Computed values

a-InGaZnO4 at a low density of 5.53 g/cm³, O atom (bonded to 2 In, 1 Ga and 1 Zn; 3.92 Å from the defect) at an O vacancy (charge 0; the missing O was bonded to 2 In and 1 Ga; nearest metals Ga at 1.8 Å, In at 1.8 Å, In at 2.7 Å, Ga at 2.9 Å and Zn at 3.3 Å) by r2SCAN (remark: such values missed their lab check; a learned potential made the glass) -> ¹⁷O quadrupolar coupling constant C_Q 2.31 MHz, EFG tensor asymmetry 0.66